Simulation summary

formula, space group, case, experimental value, theory, remark, EA [eV]
A-type yttria, P-3m1, "(10-11) slab, 11.1 Å film", Y2O3 (Ia-3): electron affinity 1.84 eV, r²SCAN, -, 1.28
BaNb2O6, Pbam, "(100) surface, 6.1 Å film", -, r²SCAN, -, 3.13
tetragonal Mg2AgGaS4, I-42m, "(100) slab, 14.2 Å film", -, TASK, -, 3.81
SrBiSe2F, -, "silicon-for-bismuth substitution in a sheet, 1 in 4", -, r2SCAN+rVV10, doubtful, 4.54
orthorhombic BeZnTe2, Pna21, "(010) slab, 4.1 Å film", -, rSCAN, -, 3.02
perovskite GdVO3, -, "(001) slab, 7.9 Å film", -, HSE, not the ground state; doubtful, 2.12
trigonal SrAg2Te2, P-3m1, "(11-20) slab, 9.3 Å film", -, HISS, -, 2.80
La2PdO2, I4/mmm, "(100) surface, 3.9 Å film", -, r²SCAN, -, 2.25
orthorhombic BeHg2Te3, Cmc21, "(100) slab, 13.1 Å film", -, r²SCAN, -, 3.82
zircon-type lutetium orthovanadate, -, "(100) slab, 7.0 Å film", -, r2SCAN+D3(BJ)-ATM, -, 4.17
monoclinic InTeS, P21/c, "(001) slab, 13.2 Å film", -, MS-B86bl, -, 4.75
monoclinic Ga2AlBAs4, Cm, "(010) slab, 5.7 Å film", -, DFT-LDA, -, 5.15
orthorhombic mercury sulfide, Pmmn, "(100) slab, 4.2 Å film", -, SCAN+rVV10, -, 4.33
Sb6S4Te5, -, "neutral Te-on-S antisite (site 1 of 4) in a sheet, 30-atom cell", -, GGA-PBEsol, doubtful, 4.22
RbY2TlS4, P-6m2, "(11-20) surface, 4.0 Å film", -, r²SCAN, -, 2.29
In3Ga3SeTe5, Cm, "sheet, 2 layers", -, PBEsol+D3(BJ), doubtful, 3.86
orthorhombic SrScAgSSe2, Cmcm, "(110) slab, 7.7 Å film", -, r2SCAN+D3(BJ)-ATM, -, 3.13
CaSiN2, I-42d, "(110) surface, 7.4 Å film", -, r²SCAN, -, 1.50
pyrite-type magnesium ditelluride, -, "(110) slab, 12.4 Å film", -, DFT-LDA, -, 4.12
monoclinic SbSe2, C2/m, "2D sheet, 2 layers", -, HSE06+D3, -, 3.91
monoclinic InRhF6, C2/m, "2D sheet, 1 layer", -, r2SCAN-L, -, 5.36
monoclinic BaAg2SiS2Te2, C2, "(100) slab, 7.1 Å film", -, GGA-PBEsol, -, 3.54
Sc2InAlN4, P4mm, "(110) surface, 4.5 Å film", -, HISS, -, 1.84
cubic cesium potassium antimonide, Fm-3m, "(110) slab, 9.1 Å film", "CsK2Sb (cubic, Fm-3m): electron affinity 1.1 eV (p-type)", HSE, -, 2.24